Calculated properties

Formula; Symmetry; System; Functional; Remark; Result
bare Mo(110); -; "reaction Mo(NMe2)4 → Mo(NMe2)3* + NMe2* (Mo(NMe2)4 = tetrakis(dimethylamido)molybdenum) at a full inhibitor layer of bis(dimethylamino)dimethylsilane (bound by SiMe2(NMe2)2 → SiC6H17N2* + ½ H2; 2.0 per nm²), 1.54 nm² cell"; rev-vdW-DF2//r2SCAN+rVV10; "not checked against measurements; an unconfirmed saddle; its electronic state is in doubt; the inhibitors move aside, over an unknown barrier"; "transition-state level, with the zero of energy at the separated reactants 1.73 eV; ETS − EIS, with the adsorbed state as initial state (IS) 2.20 eV; shift of the transition-state energy by the inhibitor, inhibited less uninhibited surface, each at its best site 5.58 eV"
Ni solute atom at the Σ3 (111) symmetric tilt grain boundary about [1-10] in fcc Cu; -; one solute atom per 0.66 nm²; RPBE; the same calculation in r2SCAN missed its lab check; solute binding energy at the most stable site relative to a substitutional site in bulk Cu, negative if bound 0.01 eV
P in place of one Nb atom 3.3 Å below the Si-terminated NbSi2(10-12) surface; -; P relaxes off the site; BEEF-vdW on rescaled rev-vdW-DF2 geometries; "the same calculation in rev-vdW-DF2 missed its lab check on pure metals; metastable, as a structure with a displaced host atom lies lower; reference state: metastable, as a structure with a displaced host atom lies lower"; segregation energy relative to the equivalent site 4.1 Å below the surface (negative if this site is favored) -0.53 eV
reactant adduct of the vapor-phase abstraction step HfI4 + CH3 → HfI3 + CH3I; -; doublet; ωB97X-D3(BJ); -; "Hf–I distance (bond broken in the reaction) 2.66 Å; Hf–I Mayer BO (bond cleaved in the reaction) 1.22; C-I bond distance (bond that forms during the reaction) 3.53 Å; MBO(C–I) for the bond formed during the reaction 0.00"
gallium arsenide (GaAs); F-43m, #216; B on Ga's site at the coherent twin boundary on (111), a rotation twin, charge 0; r2SCAN (VASP); -; relaxation volume at a bulk-like site far from the fault plane -21.0 Å³
wurtzite ZnO co-doped with Li (4.17% of cation sites) and Sc (4.17% of cation sites); -; stress-free, one quasi-random Zn44Li2Sc2O48 cell; DFT-HSE06; not checked against measurements; "a-axis length 3.257 Å; c-axis lattice constant 5.209 Å"
aqueous cleavage of the Ge-H bond of GeH(GeH3)2-H (a cluster model of germanium) by HF with acetic acid; -; 3 further explicit waters, etchant at 1 mol/L, its parts already together, direct path with no adduct; LC-ωPBE-D3(BJ)/SMD//B3LYP-D4; "this method missed its lab check; the change with temperature is unreliable; ωB97M-V's barriers for Ge and SiGe are far above those from measured etch rates"; log10 of the reaction rate per bond in 1/s from the Eyring equation at 80 °C with the preassociated etchant complex at 1 M -8.8
surface reaction Ti(NH)Cl2(ads) → Ti(HCl)NCl(ads) on TiN(100) with N/Ti termination; -; -; optB88-vdW//rev-vdW-DF2; this method puts whole depositions too far uphill; reaction energy at infinite separation of the adsorbed species 2.87 eV
F_O defect in a-In-Ga-O (In/Ga = 3/1); -; at an O site originally bonded to In at 2.14 Å, In at 2.19 Å, In at 2.28 Å; DFT-r2SCAN; "a learned potential made the glass; not checked against measurements; one site in one model"; "energy of the oxygen vacancy filling reaction with half a molecule of F2 (defect charge 0 unfilled and +1 filled, Fermi level at the conduction band minimum, negative if favoured) -5.32 eV; energy of the oxygen vacancy filling reaction with half a molecule of F2 (defect charge +2 unfilled and +1 filled, Fermi level at the conduction band minimum, negative if favoured) -4.65 eV"
isolated slab with 6 metal-atom layers built from bulk antipolar Pbca HfO2 in the (100) orientation; -; indexed on a 10.0 × 5.2 × 5.0 Å cell, with 1 × (O replaced by NH) on each face per 26 Å² cell; r2SCAN+rVV10; not checked against measurements; "vertical distance from cation layer 1 to cation layer 2, counted from the surface and averaged over the upper and lower faces 2.530 Å; vertical distance from cation layer 2 to cation layer 3, counted from the surface and averaged over the upper and lower faces 2.679 Å; vertical distance from cation layer 3 to cation layer 4, counted from the surface and averaged over the upper and lower faces 2.307 Å"
gas-phase reaction TaH5 + H2O → TaH4(OH) + H2; -; -; transition-state theory on PBE0-D3(BJ); "not checked against measurements; the reactants first form a complex; the barrier from the reactants' complex may be much higher; at the collision or kT/h limit"; "log10 of the rate per molecule in s⁻¹ at a co-reactant partial pressure of 100 Pa and 200 °C 7.0; log10 of the rate per molecule in s⁻¹ at a co-reactant partial pressure of 100 Pa and 300 °C 6.9"
dissociation of adsorbed N2H4 into 2 adsorbed NH2 on Rh(111) at an acac precoverage of 1.9 nm⁻²; -; 1.57 nm² cell, acac: acetylacetonate; RPBE//rev-vdW-DF2; -; "activation energy from the adsorbed reactant 0.72 eV; reverse reaction barrier with respect to separately adsorbed products 1.68 eV"
clean surface of InGaZnO4 in the amorphous phase; -; "C atom (bonded to 3 H and C; one of 2 alike) of intact adsorbed iPrOH, coverage 0.86 per nm²"; r2SCAN on r2SCAN+rVV10 geometries; one small patch, and a learned potential made the glass; "ground-state q_Bader(C) 0.08 e; C Bader charge (core-hole state, incl. hole charge) -1.13 e; change in adsorbate Bader electron population from the ground state to the core-hole state (overestimates electron transfer) 0.10; highest minus lowest initial-state C 1s core-level shift (CLS) among like atoms 0.12 eV"
LuAl; Pbcm, #57; r2SCAN structure, axes c < a < b; r2SCAN + SOC; -; ballistic conductance per unit area across the (111) plane 0.330 ×10¹⁵ S/m²
an isolated pair of neutral H and Zr atoms; -; lowest electronic state found, spin-unrestricted; scalar-relativistic r2SCAN; -; "expectation value of S² at a separation of 1.2 Å 3.76; expectation value of S² at a separation of 1.3 Å 3.76; expectation value of S² at a separation of 1.4 Å 3.76; expectation value of S² at a separation of 1.5 Å 3.76"
reaction RhH(PF3)4(g) + Al(CH3)3(g) → RhAl(s) + 4 PF3(g) + C2H6(g) + CH4(g); -; -; ωB97M-V with measured sublimation enthalpies and rev-vdW-DF2's formation energy of the solid; this method missed its lab check; ΔrH(298 K) -1.61 eV